oxygen at an interstitial site near the junction of orthorhombic-phase Hf0.5Zr0.5O2(100) and amorphous Al2O3, d = 4.4 Å from interface 1 into a-Al2O3, bonding: 3 Al (q = 0), 3 Al (q = -2) | DFT-HSE06 (remark: one site in one model; the defect moves or rebonds away from this site; not converged with the cell's size; a charge may be bound only by the small cell; its depth differs with its charge; this method missed its lab check) | effective correlation energy U (negative for negative-U behavior), charge state -1: -0.90 eV
W (Im-3m), substitutional Ga on the W site at the 1/2⟨111⟩ 71° mixed dislocation, 1/2⟨111⟩(110) slip system, dislocation line along ⟨111⟩, one defect every 8.2 Å along the dislocation | r2SCAN on PBEsol geometries (remark: this method missed its lab check) | binding energy to the dislocation (positive = attractive): 0.99 eV
additional O atom in a-Ru46W28N26, individual cell, minimum-energy site, local environment: W at 2.08, 2.09, 2.12, 2.29 Å | DFT-r2SCAN (remark: a most stable site has a host atom moved to another place, and a lower one may have been missed; a learned potential made the glass) | O vib. freq. (lowest of 3, fixed host): 444 cm⁻¹ | O local vibrational mode (LVM) frequency (middle of three, fixed host): 498 cm⁻¹ | vibrational frequency ν_max of O (highest of 3 modes, fixed host): 560 cm⁻¹
Si(111), with one CH3 on each top Si atom, Xe atom (no bond to the surface) of reacted XeF2 (split into Xe (with no bond to the surface), CH3F (with CH3 from the slab, with no bond to the surface) and F (on Si)), coverage 0.87 per nm² | PBEsol ΔSCF on r2SCAN+rVV10 geometries (remark: not checked against measurements; other products may be lower) | Xe 3d5/2 binding energy shift relative to Xe bonded to 2 F in gas-phase XeF2: -4.20 eV
OH(ads) on Rh(111) precovered with cyclopentadienyl (Cp) groups at 1.3 per nm², slab area 1.57 × 10⁻¹⁴ cm² per cell | rev-vdW-DF2 | nearest-neighbour O_ads–Rh_surf distance: 2.13 angstrom | d(O–H) in the adsorbate: 0.98 angstrom
O diffusion in bulk Mo | r2SCAN+rVV10 (remark: the same calculation in r2SCAN missed its lab check) | energy difference between substitutional O and the most stable state of O there: 0.38 eV | E(O_i) − E(most stable O state there): 0.00 eV
polar orthorhombic (Pca21) Hf0.5Zr0.5O2 with La on 6.25% of the cation sites and Ta on 6.25% of the cation sites, (001) film at -2% biaxial strain, one quasi-random Hf14Zr14La2Ta2O64 cell, uniform polarization reversal with the polar and spacer layers swapping roles | r2SCAN+rVV10 | mean anion travel with respect to the cation sublattice: 0.586 angstrom | effective charge per anion over the polarization reversal path: -2.04 e
ScSi (Cmcm), vacancy-N pair (Va_Sc–N_i) | DFT-r2SCAN (remark: not checked against measurements; probably only metastable against splitting into two defects) | E_f − E_f,min for N sites, Sc-rich limit bounded by zero native defect formation energy: 5.51 eV | E_f − E_f,min for N sites, Si-rich limit bounded by zero native defect formation energy: 0.91 eV | relative formation energy of N (most stable site = 0) at chemical potentials midway between the two limits: 2.70 eV
(0001)-oriented α-Al2O3 with a hydroxylated surface (15.3 bridging OH sites/nm²), band of the antisymmetric Mo-O stretch of O bonded to two Al and Mo (mixed with the skeletal bend at Al bonded to six O; 2 modes per cell) at the reacting site after the step O-H* + (O)2MoF4* → (O)3MoF3* + HF (earlier: MoF6 binds at O-H and loses F as HF, then the grafted group loses F as HF to another O-H), computational cell 1.4 nm² in area | rev-vdW-DF2 (remark: such values missed their lab check in r2SCAN+rVV10; the product may have lower forms; less sure, as it couples to atoms that were held) | intensity-weighted harmonic frequency ΣI_iω_i/ΣI_i: 722 cm⁻¹
ordered Ga0.25Al0.75P (P-43m), Ru dopant on an Al site (Ru_Al), atomically ordered alloy | DFT-HSE06 | zero-phonon line energy E_ZPL for capture of an electron by the defect with charge +1: 1.26 eV | Franck–Condon relaxation energy on electron trapping by the +1 charge state: 0.22 eV | ⟨ħω⟩ (e⁻ capture, initial q = +1): 37 meV | Huang–Rhys factor (lower bound) for electron capture in the +1 charge state: 6.0 | classical barrier for electron capture by multiphonon emission at a center of charge +1: 1.20 eV | photoluminescence peak energy for radiative recombination of a conduction-band electron with the defect in charge state +1: 1.04 eV
wurtzite AlN (P6_3mc), Hg dopant on an Al site (Hg_Al), charge 0, spin 1/2, about C3v symmetry, nucleus: N with 3 Al at 1.89 Å and 1 Hg at 2.27 Å, with the most spin | DFT-HSE06 | ¹⁴N HFC principal value A_ii (lowest in magnitude): -10.6 MHz | intermediate-magnitude principal value of the ¹⁴N hyperfine tensor: -10.6 MHz | largest-magnitude principal value of the ¹⁴N hyperfine tensor: 69.6 MHz | part of the ¹⁴N hyperfine constant a_iso due to core-electron spin polarization: -26.8 MHz
reaction 3 HfN(s) + (CH3)3CNH2(g) → Hf3N4(s) + 5/4 C(s) + 11/4 CH4(g) | rev-vdW-DF2 (remark: not checked against measurements) | reaction energy (electronic): -1.44 eV | free energy change of the reaction at 200 °C, 1 bar of each gas: -2.64 eV | free energy change of the reaction at 300 °C, 1 bar of each gas: -2.84 eV | free energy change of the reaction at 400 °C, 1 bar of each gas: -3.03 eV
4H-SiC (P6_3mc), Pt interstitial defect (Pt_i), 4H polytype, charge +1, spin 1/2, about C1 symmetry, nucleus: Si with 3 C at 1.79 to 2.03 Å and 1 Pt at 2.14 Å, 2.95 Å from the atom with the most spin | DFT-HSE06 (remark: the isotropic part lacks core polarization) | ²⁹Si a_iso: -40.1 MHz | axial component b of the ²⁹Si hyperfine tensor (A∥ = a + 2b): -2.98 MHz
(Mg, Si) co-doped layered hexagonal Al0.67Sc0.33N with 2.08% Mg and 2.08% Si on the cation sites, layers held flat, zero external stress, random alloy modelled by one Al30Sc16SiMgN48 SQS | DFT-r2SCAN (remark: not checked against measurements) | unit-cell parameter a: 3.438 angstrom | cell parameter c: 4.280 angstrom
otherwise bare β2(2×4)-reconstructed GaAs(001) surface, reaction SiH3* → SiH2* + H* (decomposition of an adsorbed fragment; the group's H moves to a surface As atom that is three or more bonds from its site, and its Si atom bonds to a surface Ga atom that is two bonds from its site) at a threefold atom at the trench's edge and the dimer atom that it bears (Ga-SiH3 and As-H), slab model with a 2.55 nm² lateral cell | ωB97M-V//r2SCAN+rVV10 (remark: r2SCAN+rVV10 missed its lab check on barriers) | activation energy: 2.25 eV | activation energy of the reverse reaction: 1.27 eV
HI adsorbed on the ZrAl3(110) surface, D0₂₃ structure, Al-terminated | optB88-vdW//rev-vdW-DF2 (remark: the same calculation in rev-vdW-DF2 missed its lab check on binding energies; some starts fell apart, so it may be short-lived) | adsorption free energy in the harmonic approximation at 200 °C and 10 Pa: 0.62 eV | adsorption free energy in the harmonic approximation at 300 °C and 10 Pa: 0.84 eV | adsorption free energy in the harmonic approximation at 400 °C and 10 Pa: 1.05 eV
P on N's site beside a vacancy of N in free-standing monolayer h-BN | DFT-HSE06 (remark: depends on the cell's size; not checked against measurements) | complex binding energy (> 0 is attractive) for neutral defects: 1.24 eV
HfO2 (Pca21), W on Hf's site, charge +1, spin 1/2, about C1 symmetry, nucleus: W with 7 O at 1.93 to 2.20 Å, part of the defect and with the most spin | DFT-HSE06 (remark: transition-metal guests' couplings missed their lab check; much of the isotropic part may be the PAW potential's error; the PAW potential made test molecules' isotropic parts too large; the electron may be partly the host's own; the orbital term is left out, and may be large; the isotropic part lacks core polarization; in a test radical the isotropic part was over 25% off the all-electron value) | smallest-magnitude principal value of A(¹⁸³W): -114 MHz | intermediate-magnitude principal value of A(¹⁸³W): -172 MHz | largest-magnitude ¹⁸³W HFC principal component: -245 MHz
additional He atom in a-Ti42Si8N50, mean of per-cell values, not corrected for tunneling | PBEsol + harmonic transition-state theory on rescaled r2SCAN geometries and vibrations (remark: not checked against measurements; a cell of the glass isn't fully settled; the settled glass's own saddles weren't calculated, which makes the barrier unsure; a most stable site has a host atom moved to another place, and a lower one may have been missed; mostly host atoms move at a saddle, so the prefactor is poor; for H in metallic glasses such barriers are mostly above the measured ones; a learned potential made the glass; may be off by several orders of magnitude) | diffusion coefficient at 25 °C as log₁₀(D/(m²/s)): -41.8 | diffusion coefficient at 100 °C as log₁₀(D/(m²/s)): -34.8 | diffusion coefficient at 400 °C as log₁₀(D/(m²/s)): -22.5
W diffusion in bulk fcc Ir | RPBE (remark: the same calculation in r2SCAN missed its lab check) | energy difference between substitutional W and the most stable state of W there: 0.00 eV | energy of substitutional W paired with an Ir-site vacancy, relative to the lowest-energy W state there: 1.50 eV
α-cristobalite SiO2(101) with a single-silanol surface concentration of 4.9 × 10¹⁴ cm⁻², reaction O-InMe2* + MeOH → O-InMe(OMe)* + CH4 (co-reactant's ligand exchange; following O-H* + InMe3 → O-InMe2* + CH4; the grafted In is bonded to one O and one OH of the surface), simulation box cross-sectional area: 1.63 nm2 | transition-state theory on rev-vdW-DF2//r2SCAN+rVV10 (remark: r2SCAN+rVV10 missed its lab check on barriers) | common logarithm of the rate coefficient in s⁻¹ for reaction from the adsorbed state at T = 100 °C: -1.7 | common logarithm of the rate coefficient in s⁻¹ for reaction from the adsorbed state at T = 200 °C: 1.2 | common logarithm of the rate coefficient in s⁻¹ for reaction from the adsorbed state at T = 300 °C: 3.2 | common logarithm of the rate coefficient in s⁻¹ for reaction from the adsorbed state at T = 400 °C: 4.5
SiO2 on the polar faces of 4H-SiC, O vacancy (charge 0; 2.7 Å into the amorphous SiO2 from the interface at the Si face (0001) of 4H-SiC; nearest its centre are Si at 1.3 Å, Si at 1.4 Å and O at 2.3 Å) in a stack | PBEsol on HSE06 geometries (remark: atoms' shifts narrowly missed their lab check; one small model of the interface) | initial-state O 1s BE with the defect minus that without it, for one atom 3.2 Å from the defect center: 0.03 eV | initial-state O 1s BE with the defect minus that without it, for one atom 3.4 Å from the defect center: -0.01 eV | initial-state Si 2p BE with the defect minus that without it, for one atom 3.5 Å from the defect center: -0.05 eV | initial-state O 1s BE with the defect minus that without it, for one atom 3.5 Å from the defect center: -0.03 eV | initial-state C 1s BE with the defect minus that without it, for one atom 3.7 Å from the defect center: 0.03 eV | defect-induced Si 2p XPS binding energy shift in the initial-state approximation for the one atom of the lower-valued of 2 types located 3.8 Å from the center of the defect: -0.01 eV
GaN(10-10) facet whose top Ga atoms each carry one NH2 and whose top N atoms each carry one H, etch step *Ga + *NH + HF(g) + H2O(g) → *Ga-F + *NH-H + H2O(g) (HF splitting its H-F bond over Ga and NH, with H2O as the proton's relay), simulation box with 0.99 nm² in-plane area | transition-state theory on RPBE//r2SCAN+rVV10 (remark: not checked against measurements; a lower path may exist; the products lie above the transition state) | common logarithm of the rate coefficient in s⁻¹ for crossing the barrier from the adsorbed state at 25 °C: -32.8 | common logarithm of the rate coefficient in s⁻¹ for crossing the barrier from the adsorbed state at 250 °C: -13.0 | common logarithm of the rate coefficient in s⁻¹ for crossing the barrier from the adsorbed state at 600 °C: -2.4
H_i in a-In-Sn-Zn-O (In:Sn:Zn = 4:1:1), mean over 3 sites with 2 In around the hydroxyl's O | DFT-HSE06 (remark: a learned potential made the glass; not checked against measurements) | E_m,min for one proton hop to another O, q = +1: 0.61 eV